Computed values

Q: What does DFT (r2SCAN) give for the (100) surface of ZnAl2O4 spinel in Fd-3m?
A: The surface formation energy is 1.71 J m⁻².

Q: What does r²SCAN+rVV10 give for alpha-cadmium diphosphide?
A: The E_form is -0.18 eV atom⁻¹.

Task: estimate the r²SCAN+U result for Li4Ni3Mn3O12 in P-1, #2 (remark: the magnetic order is undecided).
Answer: maximum on-site magnetic moment 2.65 μB, saturation magnetization 0.51 T and energy of the lowest non-ferromagnetic order relative to the ferromagnetic state -4.8 meV per magnetic atom

Q: What does hybrid DFT (HSE06) give for Li2Cu5Si4O14 in P-1, #2?
A: The calculated electronic band gap is 4.09 eV.

Task: estimate the r²SCAN+U result for MoO(PO4) in Cc.
Answer: density 3.96 g/cm3 and decomposition energy ΔE_d (compound minus competing phases) 6 meV per atom
Experimentally, MoO(PO4) (P4/n) has a density of 4.06 g/cm³ (single crystal, directly measured density).

Task: estimate the DFT (r2SCAN) result for the (211) surface plane of PdAl2 in Fm-3m, #225.
Answer: surface formation energy 1.17 J m⁻²

Task: estimate the DFT (r2SCAN) result for GaHf6N3 in P21/m.
Answer: net magnetization 0.00 Bohr magnetons per atom

Q: What does r²SCAN+rVV10 give for the (110) surface plane of LaSiTe3 in P21/c, #14?
A: The surface formation energy is 0.53 J m⁻².

Q: What does hybrid DFT (HSE06) give for C6H14N4 in P21/c?
A: The calculated electronic band gap is 5.49 eV.

Q: What does r²SCAN+rVV10 give for ordered CdSnAs1.5P0.5 in C2, #5?
A: The modulus of elasticity in shear is 27 GPa and the elastic modulus is 70 GPa.

Task: estimate the DFT (r2SCAN) result for Sc2Ni2Si3 in Cmcm.
Answer: E_form -0.83 eV atom⁻¹

Q: What does DFT (r2SCAN) give for SrInAl in C2/m, #12?
A: The density is 4.63 g/cm3, the decomposition energy ΔE_d (compound minus competing phases) is 15 meV per atom, the energy of cohesion is 3.04 eV atom⁻¹ and the N(E_F) is 0.24 per eV per atom.